DFT results

| Crystal | Symmetry | System | Method | Result |
|---|---|---|---|---|
| PbTiO<sub>3</sub> | P2/c | - | r2SCAN | shortest Ti–O distance 1.79 Å; shortest Pb–O distance 2.25 Å |
| RbSr<sub>2</sub>PuBr<sub>8</sub> | P2/m | - | r2SCAN+rVV10 | shortest Pu–Br distance 2.86 Å; shortest Sr–Br distance 2.99 Å; shortest Rb–Br distance 3.23 Å |
| Y3TiFe8 | R3m | - | r2SCAN | magnetic moment 1.2 μ_B/atom |
| Na3FeS3 | P21/c | - | r2SCAN | electron effective mass along the b axis 9.2 m_e; electron effective mass at 2° from c* 49 m_e |
| VCrRuSi | F-43m | - | r2SCAN | real permittivity ε′ at 633 nm 26; imaginary relative permittivity (2nk) at 633 nm 19 |
| Zr<sub>3</sub>Rh<sub>2</sub>Si<sub>4</sub> | C2/m | - | r2SCAN | small-sphere absorption in water over the 400–700 nm range 15 μm²/μm³; small-sphere absorption in water over the 700–1350 nm range 4.9 μm²/μm³ |
| TlCoTiS3 | P21/m | - | r2SCAN | average QTAIM atomic volume of Tl 29.6 Å3; average QTAIM atomic volume of Co 11.8 Å3; average QTAIM atomic volume of Ti 9.0 Å3; average QTAIM atomic volume of S 24.6 Å3 |
| LiPaSe3 | C2/c | - | r2SCAN+rVV10 | computed direct gap E<sub>g</sub>^dir 1.69 eV; computed fundamental gap including spin–orbit effects 1.51 eV |
| SbXe<sub>2</sub>F<sub>9</sub> | Cc | - | HSE06 | computed direct gap E<sub>g</sub>^dir 3.94 eV; computed fundamental gap including spin–orbit effects 3.72 eV; computed lowest direct energy gap with spin–orbit effects 3.77 eV |
| Ba<sub>2</sub>Zn<sub>3</sub>Al<sub>4</sub>Ge | P-4m2 | - | r2SCAN | spectral width of the indefinite-permittivity range 0.00 eV; average interband dielectric loss factor ε″ over the 800–2500 nm band 35 |
| Ni<sub>5</sub>PtSn<sub>2</sub> | I4/mmm | - | r2SCAN | d<sub>NN</sub>(Ni–Ni) 2.65 Å; shortest Ni–Pt distance 2.65 Å; shortest Ni–Sn distance 2.65 Å |
| Mg<sub>8</sub>Sn<sub>4</sub>Bi | Pm-3m | 119Sn Mössbauer resonance | r2SCAN | average isomer shift relative to CaSnO<sub>3</sub> or SnO<sub>2</sub> 1.97 mm/s |
| Rb<sub>4</sub>Ag<sub>2</sub>BiSb | Amm2 | - | r2SCAN+rVV10 | valence-band separation E<sub>v1</sub> − E<sub>v2</sub> 0.05 eV |
| Ba<sub>2</sub>Sn<sub>3</sub> | Cmce | - | r2SCAN | average volume per atom 36 Å³ per atom |
| ordered ZnTe<sub>0.5</sub>Se<sub>0.5</sub> | P-4m2 | - | r2SCAN+rVV10 | average QTAIM atomic volume of Zn 15.7 Å3; average QTAIM atomic volume of Te 38.0 Å3; average QTAIM atomic volume of Se 31.5 Å3 |
| TiRhPdIn | F-43m | - | r2SCAN | small-sphere absorption in water over the 400–700 nm range 11 μm²/μm³; small-sphere absorption in water over the 700–1350 nm range 6.6 μm²/μm³ |